First-principles data

Au1 Br1 Ca2 O2 (R$\bar{3}$m), neutral hydrogen in an interstitial position, 24-atom cell, from the pure elements / SCAN (remark: doubtful: it includes the strain energy of another functional's geometry) / ΔE$_f$ 1.11 eV
WMoCrC3 (P-6), Ti substituting for Cr, 1 in 6 / r2SCAN+rVV10 / substitution energy E$_{sub}$ -0.63 eV
Cs2 F6 Na1 W1 (Fm$\bar{3}$m), neutral vacancy on the fluorine sublattice, 30-atom cell, from the pure elements / PBEsol / ΔE$_f$ 5.50 eV
BaSnZnSb2 (Cc), S substituting for Sb (8-fold site), 1 in 12 / PBEsol / substitution energy E$_{sub}$ -0.60 eV
In2 P2 Sr1 (R$\bar{3}$m) / PBEsol / Voigt–Reuss–Hill shear modulus 35.20 GPa / aggregate Young's modulus Y (VRH) 87.32 GPa / C11 110.9 GPa / C12 25.89 GPa / C13 31.98 GPa
Mg1 S3 Y2 (I4/mmm) / PBEsol (remark: without LO-TO splitting) / ω$_{max}$(Γ) 317 cm-1
Au3 Bi1 Mg2(101) (P4/mmm), 12.7 Å film / r2SCAN / average nearest-neighbor distance 2.798 Å / z$_{max}$ − z$_{min}$ of the slab's atomic positions 11.23 Å / min. internuclear distance 2.675 Å
Sc5TiAs6 (C2/m), (010) surface, 17.0 Å film / BEEF-vdW / electron work function 4.06 eV
Al2 Ga1 Te3 (C2/m) / rVV10 / lowest zone-centre optic mode frequency (negative when imaginary) 41.31 cm-1
Ag1 Al3 Cu1(110) (I4mm), 4.0 Å film / HSE06 (remark: doubtful: it includes the strain energy of another functional's geometry) / surface formation energy 1.12 J/m^2
TiCuAl6 (Cmmm), neutral Ti vacancy, 32-atom cell / HISS / mean density of states in a window of roughly ±0.4 eV centred on E$_F$ 0.291 states/eV per atom
ordered Hf$_{0.5}$Ti$_{0.5}$Ni (R$\bar{3}$m) / MGGAC / mean density of states in a window of roughly ±0.2 eV centred on E$_F$ 0.632 states/eV per atom / average Fermi velocity 2.478 10⁵ m/s
Cd5HgTe6 (P31m) / CAM-B3LYP / computed band gap 3.61 eV
Co1 Ni2 Se4(010) (C2/m), 3.6 Å film / r2SCAN / mean density of states in a window of roughly ±0.2 eV centred on E$_F$ 0.900 states/eV per atom
C3 Si4 Sn1(11$\bar{2}$0) (R3m), 5.0 Å film / PET-OMat-S (machine-learned potential) / surface formation energy 1.36 J/m^2
B1 In2 P3(100) (I$\bar{4}$m2), 5.6 Å film / PBEsol / surface formation energy 0.73 J/m^2